First-principles data

According to r²SCAN, a neutral In vacancy (6-fold site) in In3Sn3Se8 [R-3m, #166] (28-atom supercell) has a density of states within about 0.4 eV of the Fermi level of 0.443 states/eV per atom.

According to LDA, a vanadium atom occupying a Si lattice site in 3C-SiC [F-43m, #216] (6.25% V doping) (remark: doubtful: the moment doesn't fit the electron count, so bands are partly filled on this k-mesh) has a net spin moment of the cell of 0.778 μB and a largest spin moment on one atom of 0.629 μB.

At the r²SCAN level, a thin (110)-oriented layer of TiRu2Si (~15 Å thick, outermost Si replaced by Pb) shows a density of states within about 0.2 eV of the Fermi level of 0.411 states/eV per atom.

According to MACE-MPA-0 (machine-learned potential), a neutral Mn vacancy in MnCo2Ge [P4/mmm, #123] (32-atom cell, chemical potentials of the pure elements) has a formation energy of 1.61 eV.

According to HSE06, TaTi7N4 [Immm, #71] (two solute atoms near each other) (remark: doubtful: it includes the strain energy of another functional's geometry) has an interaction energy of the pair (negative for attraction) of 0.145 eV.

At the MACE-MPA-0 (machine-learned potential) level, ordered Au2Si0.5Ge0.5O3 [P1, #1] (remark: doubtful: it relaxed to a cell whose proportions differ from the given one's by over 8%) shows a formation energy of -0.99 eV/atom.

According to PBEsol+DMFT, ScTaNi4Ga2 [Amm2, #38] has a largest lasting moment of a d shell in the paramagnet of 0.051 μB, a largest instantaneous moment of a d shell of 1.030 μB and a mass enhancement of the quasiparticles of 1.138.

According to HSE06+D3(BJ), ZrGeSSe3 [Cmc21, #36] has a calculated widest gap near the Fermi level of 1.288 eV and a calculated gap between filled and empty levels of 1.288 eV.

At the PBEsol level, the CaNi4Sn6(100) surface [I-42m, #121] (10.1 Å thick) shows a surface energy of 0.98 J/m2.

At the LDA level, a Ge atom occupying an As lattice site (site 3 of 4) in In2AlPAs2 [P3m1, #156] (sublattice concentration 1/16) (remark: doubtful: the moment doesn't fit the electron count, so bands are partly filled on this k-mesh) shows a net spin moment of the cell of 0.530 μB and a largest spin moment on one atom of 0.169 μB.

At the HSE06 level, a neutral Ge-on-Zn antisite (8-fold site) in ordered Ru2ZnSn0.5Ge0.5 [P4/mmm, #123] (32-atom cell, chemical potentials of the pure elements) (remark: doubtful: it includes the strain energy of another functional's geometry) shows a formation energy of -1.40 eV.

According to r²SCAN, a Mn atom occupying a Fe lattice site (site 1 of 4) in Fe7PtNi6 [P4/mmm, #123] (7.14% Mn doping) has a density of states within about 0.4 eV of the Fermi level of 0.642 states/eV per atom, a spin polarisation near the Fermi level of -55.40 %, a net spin moment of the cell of 49.04 μB and a largest spin moment on one atom of 3.463 μB.

At the DD-RSH-CAM level, a neutral Nb-on-Li antisite in Li2BaNb2O7 [I4/mmm, #139] (24-atom supercell) shows a calculated gap between filled and empty levels of 0.000 eV.

At the r²SCAN+SOC level, a neutral Sc vacancy in Sr2Sc2Bi2S [I4/mmm, #139] (35-atom cell, chemical potentials of the pure elements) (remark: doubtful: it includes the strain energy of another functional's geometry) shows a formation energy of -0.23 eV.

At the MS0 level, the Ca2MgAsSb(100) surface [Cmc21, #36] (6.6 Å thick) shows an ionization potential of 3.88 eV.

According to r²SCAN, Ba3RuFe2O9 [P-3m1] has a formation energy of -2.18 eV/atom.

According to PET-OMat-S+D3(BJ) (machine-learned potential), Ca2MgS3 [Immm, #71] has a formation energy of -2.06 eV/atom.

According to r²SCAN, Sc5GaN6 [C2/m, #12] has a lattice constant a of 5.478 Å, a lattice constant b of 9.483 Å and a lattice constant c of 5.476 Å.

According to r²SCAN+rVV10, a Fe atom occupying a Mn lattice site in Mn2GeBr6 [C2/m, #12] (sublattice concentration 1/8) has a substitution energy of 1.64 eV.

According to r²SCAN, Zr4InSiC2 [P-6m2, #187] has a lattice constant a of 3.347 Å and a lattice constant c of 14.28 Å.

At the LDA level, the (110) surface of MoCu4 [I4/mmm] (7.2 Å film) shows a work function of 4.43 eV.

At the PBEsol level, Pt4NaNi11 [P4/mmm, #123] (pair in the middle configuration) shows a density of states within about 0.4 eV of the Fermi level of 1.403 states/eV per atom, a spin polarisation near the Fermi level of -51.54 %, a net spin moment of the cell of 17.25 μB, a largest spin moment on one atom of 0.806 μB and an interaction energy of the pair (negative for attraction) of -0.223 eV.

At the PBEsol level, TiIrO4 [Pmn21, #31] shows a formation energy of -1.96 eV/atom.

At the HSE06 level, Mn substituting for W in 2H-WTe2 [P63/mmc] (1 in 8) shows a net spin moment of the cell of 1 μB and a largest spin moment on one atom of 3.832 μB.

According to r²SCAN, Rh3Ga2S2 [R-3m] has a formation energy of -0.55 eV/atom.

According to HSE06+D3(BJ), a neutral Sn vacancy (next to 6 S) in HfSn3S6Se2 [Pm] (24-atom cell) has a calculated widest gap near the Fermi level of 0.934 eV and a calculated gap between filled and empty levels of 0.934 eV.

At the r²SCAN level, a neutral Ti vacancy in Ti4As3 [I-43d, #220] (28-atom supercell) shows a mean outward shift of the defect site's first shell of neighbours of -0.020 Å and a largest shift of a host atom of 0.082 Å.

According to PBEsol, ordered Ga0.8Al0.2P0.6Sb0.4 [Cm, #8] has a shear modulus (Hill average) of 41.25 GPa, a Young's modulus (Hill average) of 103.2 GPa, a Poisson's ratio (Hill average) of 0.251, a Vickers hardness (empirical estimate) of 6.228 GPa and a longitudinal speed of sound in a polycrystal of 5.195 km/s.

According to HSE06, Ce substituting for Ba in cubic BaSnO3 [Pm-3m] (1 in 8) (remark: doubtful) has a calculated widest gap near the Fermi level of 1.547 eV, a net spin moment of the cell of 1.75 μB and a largest spin moment on one atom of 0.979 μB. Measurements on undoped BaSnO3 (perovskite, Pm-3m) find a band gap of 3.1 eV.

According to HSE06, a neutral O interstitial in Ir2CoNiAl4 [P4/mmm] (32-atom cell, from the pure elements) (remark: doubtful: it includes the strain energy of another functional's geometry) has a formation energy of -1.06 eV.

At the r²SCAN+D3(BJ)-ATM level, the BaAgF5(100) surface [P-1, #2] (8.3 Å thick) (remark: doubtful: it includes the strain energy of another functional's geometry) shows a surface energy of 0.50 J/m2.

According to HSE06, the CoTi2Ge2(100) surface [P4/mbm, #127] (12.1 Å thick) has a density of states within about 0.2 eV of the Fermi level of 0.331 states/eV per atom.